compound & space group & system & lab value & functional & remark & result \\
\hline
gamma-CsPbI3 & Pnma & -0.5% isotropic strain within the (001) plane & - & DD-RSH-CAM & - & calculated lowest direct band-gap energy E_dir 3.866 eV \\
CaCuF6 & R-3 & -1.6% biaxial strain in the (0001) plane & - & r²SCAN+D3(BJ)-ATM & - & spin polarisation near the Fermi level 100 %; max. atomic spin moment m_s 0.663 Bohr magnetons; energy relative to the unstrained structure 0.800 meV per atom; avg. in-plane stress (+ = tension) -0.858 GPa \\
BaYNi2Si2 & P4mm & - & - & r2SCAN meta-GGA & doubtful: it relaxed to a cell whose proportions differ from the given one's by over 8% & volume 22 A^3/atom \\
CaAuO2 & C2/m & - & - & r2SCAN meta-GGA & - & mean distance between the calcium site and the 6 closest atoms 2.458 angstrom \\
AcAlTe2 & P21/m & - & - & r2SCAN meta-GGA & - & a-axis lattice constant 6.531 angstrom; unit-cell parameter b 4.549 angstrom; c-axis lattice parameter 9.136 angstrom; crystallographic density D_x 6.647 g/cm^3; mean nearest-neighbour (NN) spacing 2.964 angstrom; conventional unit cell angle β 110.4 deg \\
Ti4PtAg & P4/mmm & - & - & r²SCAN+SOC & - & enthalpy of formation -0.4 eV atom⁻¹ \\
Ti4ZnCoN2 & Amm2 & - & - & PET-OMat-S (machine-learned potential) & without LO-TO splitting & highest Γ-point phonon frequency 598 cm-1 \\
pyrochlore-type Sc2Si2O7 & - & - & Sc2Si2O7 (C2/m): refractive index 1.803 (at 589 nm, greatest principal value) & DFT-LDA & - & ε_∞ (isotropic average) 4.469; n_avg (long-wavelength limit, mean over directions) 2.114; birefringence (n_e − n_o) 0.000 \\
SnHg2Cd2S5 & Imm2 & - & - & r2SCAN meta-GGA & - & calculated band gap 0.5 eV \\
CsVOBrCl3 & P1 & -2% biaxial strain in the (100) plane & - & DFT (PBEsol) & - & energy relative to the unstrained structure 0.961 meV per atom; avg. in-plane stress (+ = tension) -0.292 GPa \\
Sn5GeSi3C & Cm & - & - & rVV10 & - & N(E) within ~0.2 eV of E_F 0.065 states/eV per atom \\
Zr3Ti3Ge2As & P-62m & +1% biaxial strain in the (0001) plane & - & r2SCAN meta-GGA & - & ε_⊥ (normal to the (0001) plane) -1.067 % \\